Simulation summary

| formula | functional | result |
|---|---|---|
| orthorhombic Cs2Se3(010) on top of cubic MgS(100) | r²SCAN+rVV10 | work of separation 0.339 J/m²; shortest distance across 2.86 Å; interface dipole -1.92 eV |
| rhombohedral Sb(0001) on top of α-W(110) | r²SCAN+rVV10 | work of separation 1.78 J/m²; shortest distance across 2.71 Å; contact potential -0.589 eV |
| cubic CoCr2O4(100) on top of tetragonal CaHI(001) | r²SCAN+rVV10 | work of separation 0.420 J/m²; shortest distance across 2.68 Å; interface dipole 0.494 eV |
| NbN(110) covered by Pd(001) | r²SCAN+rVV10 | work of separation 3.36 J/m²; work of adhesion (at most twice the metal's surface energy) 3.36 J/m²; contact angle 53.1 degrees; spacing 1.98 Å |